{"compound": "C6H26As2Mn3N8S6", "space_group": "No. 2", "method": "r2SCAN+rVV10", "hole mass 8° off the a-axis [mₑ]": 1.8, "m_h* (20° from c*) [mₑ]": 3.7, "effective mass of holes at 22° to the b-axis [mₑ]": 11}
{"compound": "Tl3U2PuTe6", "space_group": "No. 12", "method": "r2SCAN+rVV10", "m*_h,a [mₑ]": 0.45, "b-axis hole mass m_h,b [mₑ]": 1.6}
{"compound": "manganese orthotellurate (Mn3TeO6)", "space_group": "No. 148", "method": "r2SCAN+U", "m* of holes parallel to the (001) plane [mₑ]": 5.8, "m_h* (∥ c) [mₑ]": 6.5}
{"compound": "Sr2I3Br", "space_group": "No. 12", "method": "r2SCAN+rVV10", "b-axis hole mass m_h,b [mₑ]": 1.9, "hole effective mass along a* [mₑ]": 2.0, "m_h* (∥ c) [mₑ]": 7.4}
{"compound": "C12H18N8O2", "space_group": "P-1", "method": "r2SCAN+rVV10", "hole mass m_h at 14 degrees from [11−1] [mₑ]": 4.8, "hole mass m_h at 25 degrees from [011] [mₑ]": 9.4, "hole mass m_h at 12 degrees from [101] [mₑ]": 18}
{"compound": "CsLuFeO3", "space_group": "No. 63", "method": "r2SCAN+U", "m_h* (∥ c) [mₑ]": 1.6, "m*_h,a [mₑ]": 2.2}
{"compound": "RbNdTa2O7", "space_group": "No. 123", "method": "DFT-r2SCAN", "m* of holes parallel to the (001) plane [mₑ]": 1.9}
{"compound": "Sr2LaPaO6", "space_group": "No. 14", "method": "DFT-r2SCAN", "hole mass 2° off the a-axis [mₑ]": 2.0, "b-axis hole mass m_h,b [mₑ]": 2.2, "m_h* (2° from c*) [mₑ]": 6.9}
{"compound": "K2GaAlSe4", "space_group": "No. 82", "method": "r2SCAN+rVV10", "m* of holes parallel to the (001) plane [mₑ]": 1.2, "m_h* (∥ c) [mₑ]": 0.48}
{"compound": "AgMgF3", "space_group": "No. 167", "method": "DFT-r2SCAN", "m* of holes parallel to the (001) plane [mₑ]": 4.6, "m_h* (∥ c) [mₑ]": 21}
{"compound": "CsNaCeSe3", "space_group": "No. 11", "method": "r2SCAN+rVV10", "b-axis hole mass m_h,b [mₑ]": 2.4, "hole mass m_h at 3 degrees from [101] [mₑ]": 5.7, "hole mass m_h at 10 degrees from [10−1] [mₑ]": 18}
{"compound": "double perovskite Ca2GaNbO6", "method": "DFT-r2SCAN", "hole effective mass at 14 degrees from the direction perpendicular to the bc plane [mₑ]": 4.2, "b-axis hole mass m_h,b [mₑ]": 4.3, "m_h* (14° from c) [mₑ]": 4.6}
{"compound": "KBaAsS3", "space_group": "No. 14", "method": "r2SCAN+rVV10", "hole mass m_h at 10 degrees from [101] [mₑ]": 0.94, "b-axis hole mass m_h,b [mₑ]": 4.8, "hole mass m_h at 9 degrees from [10−1] [mₑ]": 5.1}
{"compound": "Na4CaH6", "space_group": "No. 63", "method": "DFT-r2SCAN", "m*_h,a [mₑ]": 2.3, "b-axis hole mass m_h,b [mₑ]": 2.8, "m_h* (∥ c) [mₑ]": 3.7}
{"compound": "nickel metavanadate (NiV2O6)", "space_group": "No. 15", "method": "r2SCAN+U", "hole effective mass at 20 degrees from the direction perpendicular to the bc plane [mₑ]": 5.5, "b-axis hole mass m_h,b [mₑ]": 5.9, "m_h* (20° from c) [mₑ]": 8.8}